DFT results

| crystal | symmetry | case | method | remark | result |
|---|---|---|---|---|---|
| F8 Mg1 Y2 | C2/m, no. 12 | (001) face, d_slab = 8.6 Å | DFT-PBEsol | - | ionization energy 8.02 eV |
| CoGeTe | Pbca | neutral Te-on-Co antisite, 24-atom cell | WC | doubtful | net spin magnetisation per cell 0.001 Bohr magnetons; maximum site-projected spin moment 0.000 Bohr magnetons |
| ordered Cd0.5Zn0.5Se0.75Te0.25 | C2, no. 5 | substitutional I impurity at the Te site (I_{Te}), 1/4 substitution | BEEF-vdW | - | ΔE_sub 0.51 eV |
| Ba1 Ir1 O6 Pt1 | P312, no. 149 | - | DFT-PBEsol | doubtful | atomic volume 15.0 Å³/atom |
| Al1 La1 S3 | R-3c, no. 167 | - | WC | - | me* 0.75 mₑ |
| Ru3CuAl2 | P-3m1 | (11-20) surface, 4.2 Å film | WC | doubtful: it includes the strain energy of another functional's geometry | surface energy 2.39 J m⁻² |
| In5 Mn1 Rh6 | Cmmm, no. 65 | - | DFT (r2SCAN) | - | atomic volume 16.1 Å³/atom |
| Cd1 Cu2 Ge1 S1 Se3 | Cm, no. 8 | - | DFT (LDA) | - | computed bandgap 0.00 eV |
| LiLuPdGe | F-43m | neutral Ge vacancy, 32-atom cell, from the pure elements | MACE-MPA-0+D3(BJ) (machine-learned potential) | - | defect formation enthalpy ΔHf 3.90 eV |
| HfSn4SSe9 | - | sheet | DFT (r2SCAN) | - | length of lattice vector a 3.806 Å; unit cell dimension b 33.07 Å; thickness between the outermost atoms 3.329 Å |
| Al6 Fe1 | Cmcm, no. 63 | substitutional Ga impurity at the Al site (Ga_{Al}) (site 2 of 3), 1/24 substitution | optB88-vdW | - | density of states N(E) averaged over approximately EF ± 0.4 eV 0.345 states/eV per atom |
| ordered W0.5Mo0.5Ge2 | P4/mmm, no. 123 | (110) face, d_slab = 9.3 Å | hybrid DFT (HSE06) | - | density of states N(E) averaged over approximately EF ± 0.2 eV 0.441 states/eV per atom |
| hafnium digermanide | C2/c, no. 15 | - | hybrid DFT (HSE06) | - | density of states N(E) averaged over approximately EF ± 0.4 eV 0.237 states/eV per atom |
| Ag4 In1 | R-3m, no. 166 | (10-11) face, d_slab = 7.7 Å | hybrid DFT (HSE06) | - | E_vac − EF 3.97 eV |
| Mg2 Sc1 Zn1 | I4/mmm, no. 139 | (100) face, d_slab = 11.3 Å | SOGGA | - | E_vac − EF 3.65 eV |
| Ba1 Ca8 Sr4 | C2/m, no. 12 | (110) face, d_slab = 5.2 Å | DFT (r2SCAN) | - | nearest-neighbor distance averaged over all atoms 3.819 Å; slab thickness between the outermost nuclei 3.376 Å; smallest interatomic separation 3.733 Å |